DFT results

[r²SCAN] S at the Σ19 (116)[1-10] symmetric tilt grain boundary in bcc Mo, one solute atom per 0.61 nm² (remark: this method missed its lab check): solute segregation energy to the lowest-energy site from a substitutional site in bulk Mo (negative if bound) = -3.31 eV